The reaction C3H9Si* + H2O → C3H10Si + OH* at a full inhibitor layer of chlorotrimethylsilane (bound by SiMe3Cl → SiC3H9* + Cl*; 2.0 per nm²) on bare W(110) (1.48 nm² cell) was studied in RPBE//r²SCAN+rVV10 (remark: r2SCAN+rVV10 missed its lab check on layers' densities and losses; the products lie above the transition state), where its ΔE‡ relative to the separated reactants equals 0.52 eV.
Within a collision-limit estimate on ωB97M(2)//PBE0-D3(BJ), the gas-phase reaction NI2 → NI + I (remark: not checked against measurements) is found to have a maximum possible log10 k∞ at 200 °C, k∞ in s⁻¹ of 1.7, a maximum possible log10 k∞ at 300 °C, k∞ in s⁻¹ of 4.1 and a maximum possible log10 k∞ at 400 °C, k∞ in s⁻¹ of 5.8.
HfO2 with the monoclinic P21/c structure and 12.5% cationic substitution by Ce (clamped to the polar phase's (001) plane at +2% biaxial strain, in its own lowest orientation, one quasi-random Hf28Ce4O64 cell) was studied in DFT-LDA (remark: not checked against measurements), where its average clamped static dielectric constant equals 19.3, its out-of-plane static dielectric constant at constant strain, long and twofold axes lying in the film plane equals 21.9, its mean electronic dielectric constant equals 5.27, its lowest eigenvalue of the clamped static dielectric tensor equals 16.7, its intermediate principal low-frequency dielectric constant at constant strain, ionic plus electronic equals 19.2 and its ε_max^S (static, largest principal value) equals 21.9.
the surface reaction Ta(CH3)Cl4_ads → TaCl4_ads + CH3_ads on Al3Ta(110), Al termination was studied in optB88-vdW//rev-vdW-DF2 (remark: the same calculation in rev-vdW-DF2 missed its lab check), where its intrinsic activation energy of the surface step, from the adsorbed reactant equals 0.39 eV.
Within r2SCAN meta-GGA, C at an interstitial site (C_i) in β-Si3N4 (net spin 0 μB at charge +2 and 1 μB at charge +1) is found to have a generalised configuration coordinate offset ΔQ between the +2 and +1 charge states of 4.14 amu^½ Å and a maximum atomic displacement between charge states +2 and +1 of 0.55 Å.
Within r2SCAN meta-GGA, an O atom (bonded to 1 In and 2 Ga; 3.62 Å from the defect) at an O vacancy holding one H (charge -1; as H on metal; the missing O was bonded to 2 In and 1 Zn; nearest metals In at 2.0 Å, In at 2.1 Å, Zn at 2.7 Å, Zn at 3.5 Å and In at 3.6 Å) in amorphous InGaZnO4 of low density (5.53 g/cm³) (remark: not checked against measurements; a learned potential made the glass; it may ionize in a larger cell; metals trap two of the electrons, and in HSE06 such forms are almost never as stable as charge +1; without the cell's charged background, about 0.2 eV higher per unit of positive charge; with the core hole its sign may differ) is found to have an initial-state O 1s binding energy relative to the average for oxygen in the defect-free film of 0.01 eV and an initial-state O 1s core-level binding energy shift relative to the same atom in the defect-free structure of 0.09 eV.
surface-bound CH2CHC on silicon-terminated tetragonal MoSi2(112) was studied in rev-vdW-DF2, where its minimum bond length from adsorbed-species carbon to surface silicon equals 1.87 Å, its minimum bond length from adsorbed-species carbon to surface molybdenum equals 2.30 Å, its longest intra-adsorbate C-C bond length equals 1.51 Å and its C–H bond length in the adsorbate equals 1.10 Å.
the reaction Ir(cyclo[CH2CH2CHCHCH2CHCHCH])(EtCp)* → Ir(EtCp)* + cyclo[CH2CH2CHCHCH2CHCHCH]* on Al/Ir-terminated IrAl(110) was studied in optB88-vdW//rev-vdW-DF2 (remark: this method puts whole depositions too far uphill), where its ΔE of reaction with adsorbates at infinite separation equals -0.37 eV.
Within CCSD(T)//ωB97X-D3(BJ), the gas-phase dissociation TiMe4 → TiMe3 + CH3 (remark: not checked against measurements) is found to have a D_0 of 2.78 eV.
Within transition-state theory on r²SCAN+rVV10, bis(cyclopentadienyl)ruthenium adsorbed on a full inhibitor layer of trimethoxy(propyl)silane (bound by Si(nPr)(OMe)3 → SiC5H13O2* + CH3O*; 1.7 per nm²), less one molecule per cell, on bare TiN(100) slab (1.78 nm² cell, gas at 10 Pa) (remark: not checked against measurements; with estimated vibrations) is found to have a log10 of the equilibrium fractional coverage of the molecular (non-dissociated) precursor state at 250 °C, ignoring its reactions of -4.1.
amorphous Zr61Ni39 with one Ni atom replaced by Sb (mean over sites) was studied in RPBE on r²SCAN geometries (remark: the same calculation in r2SCAN missed its lab check; a learned potential made the glass; some hops differ from the host atom's; some hops end in hardly any well; only 2 sites gave a value; sites were chosen for an easy hop of the host's atom), where its excess activation energy of vacancy-mediated hopping over Ni's own (hop barrier difference less vacancy binding) equals -0.19 eV.
the reaction MoOBr4* → MoOBr3* + Br* on Mo(111) was studied in harmonic transition-state theory on rev-vdW-DF2 (remark: this method missed its lab check on barriers; no saddle, as the path falls straight to the products; a reactant or product has no intact minimum; further bonds break past the saddle), where its log10 of the backward rate constant in site⁻¹ s⁻¹ at 300 °C and unit coverages equals 10.1.
An O atom (neighbours Ga at 1.88 Å (which has 5 O), Ga at 1.91 Å (5 O), In at 2.02 Å (5 O); 2.51 Å from the defect) at an O vacancy holding one H (charge -1; as H on metal; the missing O was bonded to 2 In and 2 Ga; nearest metals Ga at 1.9 Å, Ga at 2.4 Å, In at 2.5 Å, In at 2.6 Å and In at 2.7 Å) in indium gallium oxide (amorphous, 1 In per 2 Ga) was studied in LAK ΔSCF on r²SCAN geometries (remark: not checked against measurements; a learned potential made the glass; metals trap two of the electrons, and in HSE06 such forms are almost never as stable as charge +1; without the cell's charged background, about 0.2 eV higher per unit of positive charge), where its O 1s core-level binding energy shift relative to the O average in the defect-free film equals -0.27 eV.
Within HSE06 hybrid DFT, a Hf-for-Al substitution (Hf_Al) in alpha-Al2O3 in R-3c (net spin 0 μB at charge -1 and 1 μB at charge -2) (remark: such barriers missed their lab check, and real ones can be far lower) is found to have a classical electron capture barrier at charge -1 from the configuration coordinate diagram of 0.26 eV and a Marcus barrier for conduction-band electron capture by the -1 charge state of 0.25 eV.
Within PBEsol + defect scattering theory, the Al self-interstitial (Al_i) in Al3Ir in P6_3/mmc (remark: not checked against measurements; the lattice has imaginary phonons in one or more functionals; may not be converged with the cell's size; a host atom left its site as it relaxed; may depend on the cell's size; spin-orbit coupling would change it; another form has nearly the same energy) is found to have a direction-averaged residual resistivity per atomic percent in the dilute limit of 58.9 μΩ cm per at.%.
Within r2SCAN meta-GGA, NiSbSe in P2_13 (r2SCAN structure) is found to have a mean Fermi velocity v_F of 3.96 ×10⁵ m/s.